First-principles data

Task: estimate the r2SCAN result for titanium disilicide (TiSi2) (space group Cmcm, orthorhombic) (C49 structure, axes a < c < b, in tension along [010], other stresses relaxed).
Answer: elastic strain energy per atom under a tensile strain of 26.2% 324.2 meV per atom and elastic strain energy per atom under a tensile strain of 27.5% 345.7 meV per atom